Computed values

1. CrBiS2 (P2_1/m): r2SCAN+rVV10 calculated band gap 0.00 eV